Computed values

Q: What does RPA@r2SCAN give for Hf2Ru3Sn in P-3m1?
A: The ΔEf is -0.75 eV per atom.

Task: estimate the rev-vdW-DF2 result for Ba₂CuZn in R3m, #160.
Answer: ΔEf -0.18 eV per atom